| compound | case | method | remark | integrated IR absorption intensity per cell, summed over both in-plane polarisations [km/mol] |
|---|---|---|---|---|
| amorphous SiO2 surface with 4.1 OH groups per nm² | band of the Si-O stretch of OH bonded to Si (mixed with the bend of OH bonded to Si; motion of the slab's own bonds; the higher in wavenumber of 2 such; 2 modes per cell) at the reacting site after the step O-H* + Si(nPr)(OMe)3 → O-Si(OMe)3* + C3H8, A_cell = 1.5 nm² | DFT (PBEsol) | not checked against measurements; one small patch, and a learned potential made the glass; the product may have lower forms; rough, from few k-points | 27 |